H interstitial in an Ru(0001)/amorphous Al₂O₃/Ru(0001) stack, 9.0 Å from the electrode's outer plane at interface 2, in the amorphous Al2O3, 10.5×10¹³ per cm² by LAK (remark: one site in one model) -> change in the electrode's Bader electron count caused by the defect 0.80, QTAIM atomic charge of H 0.63 e
low-density amorphous InGaZnO₄ (4.75 g/cm³), O atom (bonded to 1 In and 2 Ga; 3.20 Å from the defect) at an O vacancy (charge 0; the missing O was bonded to 1 In, 2 Ga and 1 Zn; nearest metals Ga at 1.6 Å, In at 2.1 Å, Ga at 2.2 Å, Zn at 2.5 Å and Ga at 2.9 Å) by r2SCAN meta-GGA (remark: not checked against measurements; a learned potential made the glass; with the core hole its sign may differ) -> O 1s binding energy shift without final-state effects, relative to the O average in the defect-free film -0.41 eV, ΔE_B(O 1s, initial state) with respect to the same site in the defect-free cell -0.36 eV
amorphous Si3N4 with 4.3 F and 4.3 NH per nm², (dimethylamino)trimethylsilane adsorbed, 1.16 nm² cell by HSE06-D3(BJ)//r2SCAN+rVV10 (remark: not checked against measurements; one patch of a glass that a learned potential made; the slab has a lower form) -> E_ads of the molecule (negative = bound) -0.85 eV
bare TiN(100) vs. a-Al₂O₃, σ(OH) = 7.2 nm⁻², initial uptake of bis(cyclopentadienyl)dihydridomolybdenum after the inhibitor bis(dimethylamino)dimethylsilane (100 Pa; a full layer wherever it stays), precursor at 10 Pa by transition-state theory on r2SCAN+rVV10 (no better than guessing on published processes) (remark: this method missed its lab check on sticking probabilities; first steps on ideal surfaces, not a film's selectivity; one patch of a glass that a learned potential made; the slab has a lower form; this approach missed its lab check on selectivity; uptake on TiN(100) may be too low) -> lg of the uptake rate on TiN(100) relative to that on Al₂O₃, at 150 °C 6.8
decomposition of surface-bound CH₃C(C)CC(CH₂)CH₂ to surface-bound CH₃C(C)CC(CH)CH₂ and hydrogen adatom on Ru(101̄5) by rev-vdW-DF2 -> breaking C-H bond distance at the TS 1.67 Å, transition-state imaginary-mode wavenumber with immobile slab atoms, sign dropped 858 cm-1, net QTAIM charge on the adsorbate in the transition state -1.29 e, zero-point energy correction to the forward activation energy -0.13 eV
diamond cubic Si in Fd-3m, vacancy of Si next to interstitial Li, net spin 2 μB at charge -1 and 1 μB at charge -2 by HISS (remark: the spin is unsure; such barriers missed their lab check, and real ones can be far lower) -> E_b,n (classical, CC diagram, q = -1 before capture) 0.00 eV, ΔE_b for e⁻ capture (Marcus), initial charge state -1 0.00 eV, hole capture barrier from Marcus theory (initial charge state -2) 1.34 eV
F-terminated α-Al₂O₃(0001) (15.3 F/nm²), reaction Al* + 3 F* + NMe3(g) → Al vacancy + AlF3(NMe3)(g) at a top Al atom (originally bonded to 3 O and 3 F), 1.37 nm² cell by rev-vdW-DF2//r2SCAN+rVV10 (remark: not checked against measurements) -> net reaction energy per atom removed 2.11 eV
gas-phase dissociative ionization e⁻ + SiMe(vinyl) → SiMe + C2H3⁺ + 2 e⁻ by PBE0-D3(BJ)//ωB97X-D3(BJ) (remark: not checked against measurements) -> thermodynamic threshold (T = 0 K) 12.23 eV
decomposition of surface-bound CH₂NH₂ to surface-bound CH₂NH and hydrogen adatom on W(110) by rev-vdW-DF2 (remark: this method missed its lab check) -> activation energy from the adsorbed reactant 0.94 eV
bare Au(111) substrate, ordered monolayer of the thiol C10H5F17S (R-SH → RS* + ½ H2, R = 1H,1H,2H,2H-perfluorodecyl), 2.75 molecules per nm², 1 per cell by rev-vdW-DF2 (remark: this kind of calculation missed its lab check; without the metal adatoms that real thiolates bind; such changes were mostly too negative; without the herringbone reconstruction) -> work function shift relative to the uncoated surface -0.25 eV
gaseous GeI4, name: germanium tetraiodide by CCSD(T)//ωB97X-D3(BJ) -> ionisation energy (vertical) 9.44 eV
a-InGaZnO (In:Ga:Zn = 2:1:2), O atom (bonded to 2 In and 2 Zn; 3.03 Å from the defect) at an O vacancy holding one H (charge -1; as H on metal; the missing O was bonded to 1 In, 1 Ga and 2 Zn; nearest metals Ga at 1.5 Å, In at 1.9 Å, Zn at 2.2 Å, In at 3.0 Å and In at 3.6 Å) by r2SCAN meta-GGA (remark: such values missed their lab check; a learned potential made the glass; metals trap two of the electrons, and in HSE06 such forms are almost never as stable as charge +1) -> ¹⁷O C_Q -2.41 MHz, quadrupolar asymmetry parameter η_Q 0.53
cluster of 3 Co atoms on the clean W termination of WC(0001), lowest form found, unreacted with the surface by r2SCAN+rVV10 (remark: this method missed its lab check) -> cluster binding energy per atom vs. separated adatoms on the surface (positive = bound) 0.06 eV, reaction energy for cluster(N) → cluster(N−1) + isolated adatom, all adsorbed 0.34 eV, binding energy per atom relative to free atoms (positive = bound) 4.50 eV
hydroxylated (1̄11)-oriented monoclinic HfO₂ surface with 2.3 × 10¹⁴ terminal and 2.3 × 10¹⁴ bridging OH per cm², band of the bend of OH bonded to Hf (mixed with the torsion of OH bonded to Hf; the lower in wavenumber of 2 such; one mode per cell) at the reacting site after the step Mo(CO)6 → Mo(CO)5* + CO, 1.3 nm² cell by rev-vdW-DF2 (remark: not checked against measurements; the product may have lower forms; less sure, as it couples to atoms that were held) -> out-of-plane IR intensity per cell 9.1 km/mol
elementary step CCCHCC* → CHCC* + C2* on RhAl(110) with mixed Al/Rh termination by harmonic transition-state theory on r2SCAN+rVV10//rev-vdW-DF2 (remark: the same calculation in rev-vdW-DF2 missed its lab check on barriers) -> log10 of the rate constant of the forward reaction in s⁻¹ at 200 °C -6.6, log10 of the rate constant of the forward reaction in s⁻¹ at 300 °C -3.2, log10 of the rate constant of the forward reaction in s⁻¹ at 400 °C -0.9, log10 of the reverse rate constant in s⁻¹ at 300 °C, per site at unit coverages 2.1
LiRuIn₂ in Fm3̄m by RPBE + Boltzmann transport (remark: the same calculation in r2SCAN missed its lab check) -> phonon contribution to the electrical resistivity at 295 K 11.9 micro-ohm cm, phonon contribution to the electrical resistivity at 373 K 15.3 micro-ohm cm, phonon contribution to the electrical resistivity at 673 K 28.0 micro-ohm cm